| formula | space group | case | method | remark | result |
|---|---|---|---|---|---|
| gamma-Ge3N4 | - | V_N, in equilibrium with the phases into which the crystal would decompose | r²SCAN with HSE06 band edges | - | formation energy with the Fermi level at midgap 1.80 eV |
| ordered zinc-blende In0.5Ga0.5As | - | Pt interstitial migration, neutral | HSE06 | - | energy barrier for three-dimensional migration 0.62 eV |
| tungstenite (WS2) | P63/mmc | Ru_i | r²SCAN+rVV10 with HSE06 band edges | - | (-/2-) charge transition level above the VBM 1.28 eV; (-/2-) charge transition level below the CBM 0.30 eV |
| monoclinic Mg(NO3)3 | Cc | (100)-oriented surface, top layer O, then N | r2SCAN | - | averaged surface energy E_surf 0.10 J m-2; mean direction-averaged surface stress (tensile positive) 0.2 N/m |
| BaCa2Ir | Cmcm | - | r²SCAN+rVV10 | - | nearest-neighbour Ca–Ir distance 2.95 Å; nearest-neighbour Ba–Ir distance 3.08 Å |
| triclinic Mg2V2O7 | P-1 | Vac_O, site 2i at 0.32 0.26 0.23 | r²SCAN with HSE06 band edges | further charges may be stable | (2+/+) charge transition level above the VBM 2.71 eV; (2+/+) charge transition level below the CBM 1.61 eV |
| orthorhombic Ta3O7F | Cmmm | (010)-oriented surface, top layer O, then Ta, from the bulk band edges | r2SCAN | - | VBM depth below vacuum 6.36 eV |
| Gd1.5La0.5O3 | P-3m1 | random mixed crystal | HSE06 | - | calculated E_gap 5.45 eV |
| monoclinic Zn4V2O9 | P21 | Vac_V, site 2a at 0.14 0.17 0.0, in the growth that favours it most | r²SCAN with HSE06 band edges | further charges may be stable | charge-state -5 formation energy (E_F at the VB maximum) 17.40 eV |
| triclinic Ca4TiN4 | P-1 | Co_Ti | r²SCAN with HSE06 band edges | - | unpaired electron count at charge +2 1; unpaired electron count at charge +1 0.00; unpaired electron count at charge 0 5; unpaired electron count at charge -1 4; unpaired electron count at charge -2 3 |
| geikielite (MgTiO3) | - | V_Mg^{0}, Mg-rich | r2SCAN | - | variation of the total magnetic moment 0.0 μ_B |
| monoclinic Sr13Si14O | C2/m | (001)-oriented surface, top layer SrO, then Si and, on the other side, top layer Si, then 2 Sr | r2SCAN | - | averaged surface energy E_surf 0.75 J m-2; mean direction-averaged surface stress (tensile positive) 0.9 N/m |